r2SCAN+rVV10 with HSE06 band edges run on Mo(111) contact on CaF₂(111) (remark: this method failed a lab check: a barrier's change between two metals on one substrate) finished: ΦBn = 2.71 eV, ΦBp = 6.78 eV
r2SCAN+rVV10 with HSE06 band edges run on P42/mnm MgF2(100) on R-3m RbLaSe2(10-14) finished: valence band offset Ev(MgF₂) − Ev(RbLaSe₂) = -5.09 eV, conduction band offset Ec(MgF₂) − Ec(RbLaSe₂) = 1.67 eV
r2SCAN+rVV10 with HSE06 band edges run on hexagonal MoS₂(0001) on top of InF₃(011̄2) finished: valence band offset Ev(MoS₂) − Ev(InF₃) = 4.74 eV, conduction band offset Ec(MoS₂) − Ec(InF₃) = -0.248 eV
r2SCAN+rVV10 run on CdCl₂(0001) grown on BiO₂(111) finished: ideal work of separation (W_sep) = 0.311 J/m^2, shortest distance across the interface = 3.01 Å, interface dipole potential = -0.369 eV
r2SCAN+rVV10 run on ScB₂(112̄0) grown on AlGaN₂(100) [wurtzite (11-20)] (remark: this method failed a lab check: work of separation) finished: ideal work of separation (W_sep) = 2.93 J/m^2
r2SCAN+rVV10 run on Im-3m W(110) on Cmcm InVO4(001) (remark: this method failed a lab check: work of separation) finished: ideal work of separation (W_sep) = 2.10 J/m^2
r²SCAN run on YNiAl (space group P-62m), (10-10) surface, no spin finished: specific surface energy = 1.53 J/m^2
r2SCAN+rVV10 with HSE06 band edges run on PtTeS on Mo0.25W0.75Se2 (remark: unreliable, as it has next to no gap; this method failed a lab check: barrier for holes) finished: valence band offset Ev(Mo₀.₂₅W₀.₇₅Se₂) − Ev(PtTeS) = 0.990 eV
r2SCAN+rVV10 run on Pm-3m Ti3AlN(111) on P63/mmc BN(0001) finished: shortest distance across the interface = 2.30 Å, interface dipole potential = 1.39 eV
r2SCAN+rVV10 run on YOF(0001) grown on CaWO₄(112) finished: ideal work of separation (W_sep) = 0.885 J/m^2, shortest distance across the interface = 2.11 Å, interface dipole potential = -0.568 eV
r2SCAN+rVV10 run on NbAs₂(001) grown on AlN(101̄0) (remark: this method failed a lab check: work of separation) finished: ideal work of separation (W_sep) = 2.08 J/m^2
r2SCAN+rVV10 with HSE06 band edges run on Fm-3m Pd(100) on Pm-3m BaSnO3(100) (remark: this method failed a lab check: a barrier's change between two metals on one substrate) finished: ΦBn = 0.338 eV, ΦBp = 2.25 eV